GaAs with Be impurities at 10^18.83 cm⁻³, grown at 800 °C under conditions corresponding to 0.52 on a scale from anion-poor (0) to anion-rich (1) by HSE (33% exact exchange) defect energies in mass action => log10 of the holes per cm³ 18.83, log10 of the compensating charge per cm³ 13.49, log10 of the solubility per cm³ 20.01, supersaturation -0.522 eV
InP with Zn impurities at 10^16.8 cm⁻³, grown at 620 °C under conditions corresponding to 0.8 on a scale from anion-poor (0) to anion-rich (1) by HSE (33% exact exchange) defect energies in mass action => log10 of the holes per cm³ 16.79, log10 of the compensating charge per cm³ 13
sodium-doped SnS with a dopant concentration of 10^19.4 cm⁻³, annealed at 350 °C after growth at 700 °C, an anion share of 1 and a hydrogen partial pressure of 10^−4 bar by VASP (PBEsol) (remark: hydrogen from H2 or its compound with the anion, whichever gives it the lower chemical potential) => log10 of the holes per cm³ 20.16, acceptor level 0.00140 eV, supersaturation -0.447 eV
CdTe with As impurities at 10^16.75 cm⁻³, grown at 1000 °C under conditions corresponding to 0.2 on a scale from anion-poor (0) to anion-rich (1) by HSE (33% exact exchange) defect energies in mass action => log10 of the holes per cm³ 16.70, log10 of the solubility per cm³ 19.53, supersaturation -1.19 eV
Zn-doped CuInSe2 (10^18 cm⁻³) grown at 600 °C with an anion share of 1 and a Cu share of 1 by VASP (PBEsol) => log10 of the holes per cm³ 20.86, acceptor level 0.0386 eV, log10 of the compensating charge per cm³ 19.6, supersaturation -0.628 eV
BP with Be impurities at 10^19.8 cm⁻³, grown at 1100 °C under conditions corresponding to 0.25 on a scale from anion-poor (0) to anion-rich (1) by HSE06 (33% exact exchange in cubic BN) defect energies in mass action => log10 of the holes per cm³ 19.78, log10 of the solubility per cm³ 19.09, supersaturation 0.399 eV
CuI with S impurities at 10^16.5 cm⁻³, grown at 350 °C under conditions corresponding to 0.81 on a scale from anion-poor (0) to anion-rich (1) by VASP (PBEsol with hybrid band edges) => log10 of the holes per cm³ 19.22, log10 of the compensating charge per cm³ 18.07, log10 of the solubility per cm³ 18.57, supersaturation -0.131 eV
CuGaSe2, doped with 10^20.25 cm⁻³ Be, grown at 950 °C with anion share 1 and copper share 1 by HSE (33% exact exchange) defect energies with mass action => log10 of the holes per cm³ 20.10, log10 of the compensating charge per cm³ 19.51, supersaturation -0.0755 eV
aluminum-doped 4H-SiC with a doping concentration of 10^20.4 cm⁻³, annealed at 1200 °C after growth at 2200 °C, an anion share of 0.5 and a hydrogen pressure of 10^−1 bar by VASP (PBEsol with hybrid band edges) (remark: hydrogen from H2 or its compound with the anion, whichever gives it the lower chemical potential) => log10 of the holes per cm³ 17.72, acceptor level 0.354 eV, supersaturation 0.100 eV
zinc-doped GaP containing 5 mol% AlP, with a dopant concentration of 10^15.15 cm⁻³, after growth in 10^−1 bar of hydrogen at 475 °C and anion share 0.55 followed by annealing at 475 °C by VASP (PBEsol) => log10 of the holes per cm³ 15.15, log10 of the solubility per cm³ 19.47, supersaturation -1.15 eV
CdTe with As impurities at 10^17.5 cm⁻³, grown at 450 °C under conditions corresponding to 0.3 on a scale from anion-poor (0) to anion-rich (1) by VASP (PBEsol with hybrid band edges) => log10 of the holes per cm³ 16.94, acceptor level 0.0729 eV, log10 of the compensating charge per cm³ 17.26, supersaturation 0.174 eV
magnesium-doped GaAs with a dopant concentration of 10^18.07 cm⁻³, annealed at 600 °C after growth at 1000 °C, an anion share of 0.37 and a hydrogen partial pressure of 10^−4 bar by our DFT code (r2SCAN) => log10 of the holes per cm³ 18.03, log10 of the compensating charge per cm³ 12.44, supersaturation -0.740 eV
Nb-doped (10^20.7 cm⁻³) MoS2 alloyed with 45% WS2 and grown at 900 °C with an anion share of 1 by VASP (PBEsol) => log10 of the holes per cm³ 20.70, log10 of the solubility per cm³ 20.76, supersaturation -0.0398 eV
4H-SiC, doped with 10^18.1 cm⁻³ Al, grown at 1600 °C with anion share 1 by VASP (PBEsol) => log10 of the holes per cm³ 17.52, acceptor level 0.160 eV, log10 of the compensating charge per cm³ 12.28, supersaturation -1.19 eV
cubic BN, doped with 10^18.5 cm⁻³ Be, grown at 1700 °C with anion share 1 by our DFT code (r2SCAN) => log10 of the holes per cm³ 17.82, acceptor level 0.174 eV, log10 of the solubility per cm³ 19.79, supersaturation -1.01 eV
Si, doped with 10^15.4 cm⁻³ Ga, grown at 1200 °C with 10^0 bar of hydrogen, annealed at 600 °C by VASP (PBEsol with hybrid band edges) => log10 of the holes per cm³ 15.40, acceptor level 0.0431 eV, log10 of the compensating charge per cm³ 12.96